DFT results

Calculations on the (111) face of Sn (Fm-3m) (13.9 Å thick film) with DFT-PBE yield an electronic density of states near the Fermi level (within about 0.2 eV) of 0.532 states/eV per atom.
With DFT (r2SCAN), we obtain for the (001) face of SnMnCu2 (Cmcm) (6.5 Å thick film) an electronic density of states near the Fermi level (within about 0.2 eV) of 0.392 states/eV per atom and a largest local magnetic moment (spin contribution) of 4.110 Bohr magnetons.
With DFT-PBE, we obtain for a (100) thin film of Ti2Hf (film thickness ~7 Å, {111}-oriented with respect to the parent cubic axes, Ta in place of the outermost Ti) an electronic density of states near the Fermi level (within about 0.2 eV) of 1.519 states/eV per atom.
With DFT (LDA), we obtain for the (11-20) face of Ge4Si3C (P3m1) (5.6 Å thick film) an electronic density of states near the Fermi level (within about 0.2 eV) of 0.250 states/eV per atom.
Calculations on the (001) face of WNb (P2_1/m) (21.2 Å thick film) with DFT (LDA) yield an electronic density of states near the Fermi level (within about 0.2 eV) of 0.749 states/eV per atom.
With DFT-PBEsol, we obtain for an isolated sheet of VHfS4 (P2/m) (number of layers: 1) an electronic density of states near the Fermi level (within about 0.2 eV) of 0.457 states/eV per atom, a spin polarization near the Fermi level of 89.84 % and a largest local magnetic moment (spin contribution) of 1.266 Bohr magnetons.
Calculations on the (100) surface of D022 ZrAl3 (I4/mmm) (5.9 Å film) with DFT (LDA) yield an electronic density of states near the Fermi level (within about 0.2 eV) of 0.658 states/eV per atom.
Calculations on GaThSi (I-4m2) with r2SCAN+D3(BJ)-ATM yield an electronic density of states near the Fermi level (within about 0.2 eV) of 0.646 states/eV per atom.
With DFT-PBE, we obtain for the (10-11) face of MoNi6Si6 (P6/mmm) (7.4 Å thick film) an electronic density of states near the Fermi level (within about 0.2 eV) of 0.622 states/eV per atom.
With DFT (LDA), we obtain for the (001) surface of Pt (Fm-3m) (3.9 Å film) an electronic density of states near the Fermi level (within about 0.2 eV) of 1.789 states/eV per atom.
Calculations on the (010) face of NiMnP (Pnma) (6.9 Å thick film) with DFT-PBE yield an electronic density of states near the Fermi level (within about 0.2 eV) of 0.812 states/eV per atom, a spin polarization near the Fermi level of -17.74 % and a largest local magnetic moment (spin contribution) of 3.331 Bohr magnetons.
With DFT-PBEsol, we obtain for the (001) face of In2PtSr (Cmcm) (8.0 Å thick film) (remark: doubtful) an electronic density of states near the Fermi level (within about 0.2 eV) of 0.790 states/eV per atom.
Calculations on ScMg3 (Pm-3m) with WC yield an electronic density of states near the Fermi level (within about 0.2 eV) of 0.908 states/eV per atom and a mean carrier speed at the Fermi energy of 4.316 10⁵ m/s.
Calculations on the (010) face of NiPtGe2 (P2_1/m) (3.6 Å thick film) with DFT-PBE yield an electronic density of states near the Fermi level (within about 0.2 eV) of 0.496 states/eV per atom.
Calculations on the (100) face of Ti2GeSi3 (C2) (4.2 Å thick film) with DFT (LDA) yield an electronic density of states near the Fermi level (within about 0.2 eV) of 0.692 states/eV per atom.
With DFT (r2SCAN), we obtain for the (100) face of Mo2W3Nb2 (C2/m) (14.8 Å thick film) an electronic density of states near the Fermi level (within about 0.2 eV) of 0.632 states/eV per atom.
With DFT-PBEsol, we obtain for Zn2CaAsSb (P3m1) an electronic density of states near the Fermi level (within about 0.2 eV) of 0.037 states/eV per atom, a Voigt–Reuss–Hill shear modulus of 31.41 GPa, an E_VRH of 79.77 GPa, a single-crystal elastic constant C11 of 110.5 GPa, a single-crystal elastic constant C12 of 37.11 GPa and a single-crystal elastic constant C13 of 33.40 GPa.
Calculations on the (111) surface of delta′-LiAl3 (Pm-3m) (6.9 Å film) with DFT-PBE (remark: doubtful) yield an electronic density of states near the Fermi level (within about 0.2 eV) of 0.542 states/eV per atom.
With DFT-PBEsol, we obtain for the (10-10) surface of Fe2P-type Pt2Ge (P-62m) (11.8 Å film) an electronic density of states near the Fermi level (within about 0.2 eV) of 0.315 states/eV per atom.
With DFT-PBEsol, we obtain for the (100) surface of WMo (Cmmm) (4.7 Å film) an electronic density of states near the Fermi level (within about 0.2 eV) of 1.850 states/eV per atom.
Calculations on the (010) face of Cu2AgNi (P2_1/m) (4.0 Å thick film) with DFT-PBE (remark: doubtful) yield an electronic density of states near the Fermi level (within about 0.2 eV) of 0.694 states/eV per atom.
With DFT-PBEsol, we obtain for MoP2 (C2/m) an electronic density of states near the Fermi level (within about 0.2 eV) of 0.223 states/eV per atom.
With vdW-DF-cx, we obtain for the (100) face of IrTiO4 (Cmmm) (9.6 Å thick film) an electronic density of states near the Fermi level (within about 0.2 eV) of 0.604 states/eV per atom.
Calculations on the (100) face of W3VGe2Si6 (C2/m) (11.8 Å thick film) with DFT-PBE yield an electronic density of states near the Fermi level (within about 0.2 eV) of 0.568 states/eV per atom.